When a primary knock-on aluminum atom in Al2 O3 (corundum-type, single 42.8 eV recoil event in a cell of 190 atoms at 0 K, primary knock-on atom bonded to 6 O, launched ~3° off [11-20] and 29° off the vector to a bonded neighbour, aimed to miss the Al atom 4.8 Å ahead by 0.2 Å) is calculated with r2SCAN molecular dynamics, the distance of the primary knock-on atom (PKA) from its initial position at 37.33 fs is 2.44 angstrom, the distance of the primary knock-on atom (PKA) from its initial position at 54.61 fs is 2.55 angstrom, the distance of the primary knock-on atom (PKA) from its initial position at 80.36 fs is 2.66 angstrom, the distance of the primary knock-on atom (PKA) from its initial position at 122.11 fs is 3.02 angstrom, the distance of the primary knock-on atom (PKA) from its initial position at 181.28 fs is 2.42 angstrom and the distance of the primary knock-on atom (PKA) from its initial position at 270.17 fs is 2.84 angstrom.
We ran r2SCAN molecular dynamics on a primary knock-on silicon atom in Si (Fd-3m, cubic) (E_PKA = 35.7 eV, one run, T = 0 K, 144 atoms, CN = 4 (Si), initial velocity along [-1 -0.52 -0.09], 43° off the PKA→bonded neighbor vector, impact parameter b = 1.2 Å to Si 3.7 Å ahead) and found that its distance of the primary knock-on atom (PKA) from its initial position at 36.32 fs is 3.34 angstrom and its distance of the primary knock-on atom (PKA) from its initial position at 54.57 fs is 3.36 angstrom.
When a primary knock-on nitrogen atom in N4 Si3 (β-Si3N4 type, PKA site: off 3-fold axes, CN = 3 (Si), cell: 182 atoms, 0 K, PKA direction: [-0.17 0.03 0.14 1], angle to a PKA→neighbor bond vector = 56°, impact parameter b = 1.4 Å for Si at 1.0 Å along the recoil direction, E_PKA = 20.6 eV, one trajectory) is calculated with r2SCAN molecular dynamics, the distance of the primary knock-on atom (PKA) from its initial position at 26.14 fs is 3.05 angstrom, the distance of the primary knock-on atom (PKA) from its initial position at 39.57 fs is 3.83 angstrom, the distance of the primary knock-on atom (PKA) from its initial position at 59.74 fs is 4.60 angstrom, the distance of the primary knock-on atom (PKA) from its initial position at 87.72 fs is 4.78 angstrom, the distance of the primary knock-on atom (PKA) from its initial position at 129.63 fs is 4.71 angstrom and the distance of the primary knock-on atom (PKA) from its initial position at 195.42 fs is 4.17 angstrom.
We ran r2SCAN molecular dynamics on a primary knock-on silicon atom in C1 Si1 (P63mc, hexagonal) (single 20.6 eV recoil event, 4H structure, one of the nonequivalent lattice sites, 4-fold coordinated by C, 192-atom simulation cell, T = 0 K, initial velocity along [1 -0.01 -0.99 -0.23] at 4° to a nearest-neighbor direction, aimed 0.1 Å wide of the C atom 1.9 Å ahead) and found that its distance of the primary knock-on atom (PKA) from its initial position at 37.42 fs is 0.89 angstrom, its distance of the primary knock-on atom (PKA) from its initial position at 54.77 fs is 0.48 angstrom, its distance of the primary knock-on atom (PKA) from its initial position at 84.02 fs is 0.17 angstrom, its distance of the primary knock-on atom (PKA) from its initial position at 123 fs is 0.21 angstrom, its distance of the primary knock-on atom (PKA) from its initial position at 184.74 fs is 0.30 angstrom and its distance of the primary knock-on atom (PKA) from its initial position at 275.71 fs is 0.14 angstrom.